Simulation summary

formula, theory, remark, reaction threshold energy from thermochemistry at 0 K [eV]
electron-induced heterolytic dissociation CoF(CO) → CoF⁻ + CO⁺ in the gas phase, r²SCAN-D4//ωB97X-D3(BJ), not checked against measurements, 14.78
gas-phase dissociative electron attachment e⁻ + Ti(C5Me5)(OMe) → Ti(OMe)⁻ + C5Me5, PBE0-D3(BJ)//ωB97X-D3(BJ), not checked against measurements, 3.65
the gas-phase ion-pair formation e⁻ + GeHBr → GeBr⁺ + H⁻ + e⁻, r²SCAN-D4//ωB97X-D3(BJ), not checked against measurements, 9.41
gas-phase ion-pair formation e⁻ + GeMe2(OMe) → GeMe2⁺ + OCH3⁻ + e⁻, CCSD(T)//ωB97X-D3(BJ), not checked against measurements, 9.14
electron-attachment-induced fragmentation of vapor-phase HCOF into HCO⁻ and neutral F, ωB97M-V//ωB97X-D3(BJ), not checked against measurements, 4.81
gas-phase electron-impact dissociative ionization Y(SiH₃)Cl₂ + e⁻ → Cl⁺ + Y(SiH₃)Cl + 2e⁻, B2GP-PLYP-D3(BJ)//ωB97X-D3(BJ), not checked against measurements, 18.19
electron-attachment-induced fragmentation of vapor-phase WH₂Cl₄ into WH₂Cl₃⁻ and neutral Cl, ωB97M-V//ωB97X-D3(BJ), not checked against measurements, 0.17
electron-induced heterolytic dissociation IrF(CO)₃ → IrF(CO)₂⁻ + CO⁺ in the gas phase, ωB97M-V//ωB97X-D3(BJ), not checked against measurements, 13.83